r²SCAN predicts that orthorhombic MgPb2Se2Te (space group #71) has a computed band gap Eg of 0.55 eV.
GGA-PBEsol predicts that monoclinic Zn4Au4Y2CaSr (space group #12) has a computed band gap Eg of 0.00 eV.
LMBJ gives monoclinic Ga2In3P2Sb3 (space group #5) (-0.8% biaxial strain parallel to (010)) a computed band gap Eg of 0.88 eV.
GGA-PBEsol gives LiC2O2 (space group C2/m) (+2% biaxial strain in the (010) plane, other dimensions held) a computed band gap Eg of 2.21 eV.
HSE predicts that Ba2LaRuO6 (space group R-3) (-0.75% biaxial strain in the (0001) plane) (remark: not the ground state) has a computed band gap Eg of 2.23 eV.
r²SCAN predicts that Mo2PdSi3 (space group Amm2) (on the lattice of Mo2GeSi3) has a computed band gap Eg of 0.00 eV.
HISS predicts that Ag2MgGeSe2Te2 (space group C2) has a computed band gap Eg of 1.43 eV.
MS0 predicts that tetragonal PbBeGe2P4 (space group #82) has a computed band gap Eg of 0.00 eV.
OFR2 gives Ta3W (space group P4/mmm) a computed band gap Eg of 0.00 eV.
HSE gives rhombohedral Al3InBAs5 (space group #160) a computed band gap Eg of 0.22 eV.
optB86b-vdW gives tetragonal platinum(II) sulfide (-2.4% biaxial (110) strain at constant perpendicular cell length) a computed band gap Eg of 0.63 eV. As measured, PtS (tetragonal, B17, P42/mmc) has a band gap of 0.64 eV (polycrystal, thermal gap, p-type).
HSE predicts that orthorhombic InGa3NAs3 (space group #25) (remark: doubtful) has a computed band gap Eg of 0.25 eV.